## amorphous 1:4:1 indium-gallium-zinc oxide, O atom (of a hydroxyl; neighbours Ga at 1.86 Å (which has 4 O), Ga at 1.96 Å (5 O); H at 0.989 Å; 0.99 Å from the defect) at interstitial H (charge -1; as a hydroxyl; nearest metals Ga at 2.4 Å, Ga at 2.4 Å, Ga at 2.4 Å, Ga at 2.5 Å and Ga at 2.8 Å)
HSE06 on r²SCAN geometries results
remark: such values missed their lab check; a learned potential made the glass; it may ionize in a larger cell; metals trap two of the electrons, and in HSE06 such forms are almost never as stable as charge +1
¹⁷O NMR quadrupolar coupling parameter C_Q: 5.50 MHz
quadrupolar asymmetry parameter ηQ: 0.75

## methyl-functionalized amorphous SiO2 (model of SiOCH) with 2.8 Si-CH3/nm² and 1.4 OH/nm², reaction O-H* + SiHCl3 → O-SiCl3* + H2, A = 1.45 nm² per cell
r²SCAN+rVV10 results
remark: this method missed its lab check on barriers; one patch of a glass that a learned potential made; the slab may have a lower form
reaction barrier from the adsorbed state: 1.61 eV
apparent activation energy relative to the separated reactants: 1.11 eV

## bare Ru(0001) surface, Co atom (in C5H5Co; bonded to 5 C, and to 3 Ru of the surface) of the adsorbed product of the step Co(C5H5)(CO)* → Co(C5H5)* + CO* (earlier: CoCp(CO)2 dissociates at its bond to CO), areal coverage of 0.99 per square nanometer
r²SCAN+rVV10 results
remark: not fully relaxed in its magnetic state; may be in another magnetic state; the product may have lower forms
d_min(Co–C): 2.07 Å
d_max(Co–C): 2.08 Å
smallest r(Co–Ru) to a substrate atom: 2.37 Å
maximum Co–Ru bond distance to the substrate: 2.39 Å
height along the surface normal, measured from the adsorbate-free slab's topmost heavy atom: 1.7 Å

## reaction Ni(dmap)* + H* → Ni* + Hdmap* on Al/Ni-terminated NiAl(110), Hdmap: 1-dimethylamino-2-propanol, dmap: 1-dimethylamino-2-propoxide
harmonic transition-state theory on rev-vdW-DF2 results
remark: this method missed its lab check on barriers
log10 of the forward reaction rate per site in s⁻¹ at unit coverages and 200 °C: -4.3
log10 of the forward reaction rate per site in s⁻¹ at unit coverages and 300 °C: -1.3
log10 of the forward reaction rate per site in s⁻¹ at unit coverages and 400 °C: 0.9
log10 of the reverse reaction rate per site in s⁻¹ at unit coverages and 300 °C: 9.6

## tetragonal polymorph of HfO2 (P42/nmc) with 6.25% of its cation sites taken by In and 6.25% by Nb, relaxed lattice parameters and positions (zero stress), one Hf28In2Nb2O64 SQS, no configurational averaging
HSE06 results
remark: not checked against measurements; the tetragonal cell is distorted, and is tetragonal only on average
computed electronic band gap (counting any defect levels): 4.82 eV

## underdense amorphous InGaZnO4 of density 4.75 g/cm³, Zn atom (bonded to 3 O; 2.56 Å from the defect) at an O vacancy holding two H (charge +2; as one H on metal and a hydroxyl; the missing O was bonded to 1 Ga and 2 Zn; nearest metals Ga at 1.8 Å, Zn at 2.5 Å, Zn at 2.8 Å, In at 3.1 Å and Ga at 3.7 Å)
r²SCAN results
remark: not checked against measurements; a learned potential made the glass; without the cell's charged background, about 0.2 eV higher per unit of positive charge; with the core hole its sign may differ
initial-state Zn 1s binding energy relative to the average for zinc in the defect-free film: 1.17 eV
initial-state zinc 1s core-electron binding energy minus that of the same atom without the defect: 0.26 eV

## CH3C(CH3)N* + O* → CH3C(CH2)N* + OH* on Mo(321)
r²SCAN+rVV10//rev-vdW-DF2 results
remark: the same calculation in rev-vdW-DF2 missed its lab check
barrier height from the separately adsorbed reactants: 1.12 eV

## Ir(111) surface with a 1/4 ML (2×2) oxygen overlayer in fcc hollow sites, C atom (in C6H5CoO; bonded to H, 2 C and Co; one of 5 alike) of reacted CoCp(CO)2 (split into C6H5CoO (on Ir) and CO (on Ir)), areal coverage of 0.98 per square nanometer
r²SCAN+rVV10 results
remark: other products may be lower
bond length d(C-H): 1.08 Å
shortest C–C bond: 1.42 Å
max. C-C bond distance: 1.43 Å
bond length d(C-Co): 2.06 Å
height along the surface normal, measured from the adsorbate-free slab's topmost heavy atom: 2.9 Å

## crystalline Ti(C5H5)Cl3, P21/m molecular crystal with 2 formula units in the primitive unit cell
rev-vdW-DF2 results
dens.: 1.828 g/cm³
unit-cell length along the unique axis: 10.403 Å
lowest optical phonon frequency ω_opt(Γ): 19 cm-1

## one adsorbed W atom on the bare (100) surface of TaC, adsorbed without reacting with the surface
r²SCAN+rVV10 results
remark: this method missed its lab check
adatom binding energy Eb, free-atom reference (positive = bound): 4.29 eV

## Br–Xe pair (neutral atoms, isolated), lowest state identified, spin-unrestricted SCF
scalar-relativistic r²SCAN results
⟨S^2⟩ at 1.3 Å separation: 0.75
⟨S^2⟩ at 1.4 Å separation: 0.75
⟨S^2⟩ at 1.5 Å separation: 0.75
⟨S^2⟩ at 1.6 Å separation: 0.75
⟨S^2⟩ at 1.8 Å separation: 0.75
⟨S^2⟩ at 2 Å separation: 0.75

## reaction 2 RuCp2(g) + 9 SiH2Cl2(g) → Ru2Si3(s) + 4 CpH(g) + 6 SiHCl3(g) + 4 H2(g)
ωB97M(2) with measured sublimation enthalpies and rev-vdW-DF2's formation energy of the solid results
remark: the same calculation in ωB97M-V missed its lab check
ΔHr at 298 K: -2.08 eV